According to r2SCAN+U, ZrCr2NiO6 (Pc, No. 7) has a ρ of 5.74 g/cm³ and a formation energy ΔE_cp relative to the most competing phases of 47 meV/atom. According to r2SCAN+rVV10, InSi2Sb (Pc, No. 7) has a ρ of 4.42 g/cm³, a formation energy ΔE_cp relative to the most competing phases of 43 meV/atom and a cohesion energy of 3.83 eV/atom. According to r2SCAN+rVV10, WRu2O7 (P21/c, No. 14) has a ρ of 7.27 g/cm³, a formation energy ΔE_cp relative to the most competing phases of 78 meV/atom and a cohesion energy of 5.77 eV/atom. According to r2SCAN+rVV10, Ag3ScSb2 (Amm2, No. 38) has a ρ of 7.82 g/cm³, a formation energy ΔE_cp relative to the most competing phases of 31 meV/atom, a cohesion energy of 3.56 eV/atom and an electronic density of states at the Fermi level N(E_F) of 0.25 per eV per atom. According to DFT (r2SCAN), CuMn2 (Fddd, No. 70) has a ρ of 7.13 g/cm³, a formation energy ΔE_cp relative to the most competing phases of 98 meV/atom, a cohesion energy of 3.47 eV/atom and an electronic density of states at the Fermi level N(E_F) of 0.23 per eV per atom. According to DFT (r2SCAN), TcMo2B2 (Cmmm, No. 65) has a ρ of 9.30 g/cm³, a cohesion energy of 6.38 eV/atom and an electronic density of states at the Fermi level N(E_F) of 0.428 per eV per atom. According to DFT (r2SCAN), L12 Ni3Mn has a ρ of 8.59 g/cm³, a formation energy ΔE_cp relative to the most competing phases of -33 meV/atom, a cohesion energy of 4.50 eV/atom and an electronic density of states at the Fermi level N(E_F) of 0.44 per eV per atom. According to r2SCAN+U, Mg3MnFe4Mo4O16 (Cm) has a ρ of 5.16 g/cm³ and a formation energy ΔE_cp relative to the most competing phases of 13 meV/atom. According to hybrid DFT (HSE06), ordered Ba0.875Sr0.125TiO3 (I4mm, No. 107) has a ρ of 5.90 g/cm³ and a formation energy ΔE_cp relative to the most competing phases of 4 meV/atom. According to r2SCAN+rVV10, RuNi3Sb3 (Cmcm, No. 63) has a ρ of 9.43 g/cm³, a formation energy ΔE_cp relative to the most competing phases of 110 meV/atom, a cohesion energy of 4.38 eV/atom and an electronic density of states at the Fermi level N(E_F) of 0.52 per eV per atom. According to DFT (r2SCAN), CuGe3 (Pmma, No. 51) has a ρ of 5.84 g/cm³, a formation energy ΔE_cp relative to the most competing phases of 59 meV/atom, a cohesion energy of 3.82 eV/atom and an electronic density of states at the Fermi level N(E_F) of 0.10 per eV per atom. According to r2SCAN+rVV10, CdAg2GeTe4 (I-42m, No. 121) has a ρ of 5.98 g/cm³, a formation energy ΔE_cp relative to the most competing phases of 12 meV/atom and a cohesion energy of 2.88 eV/atom.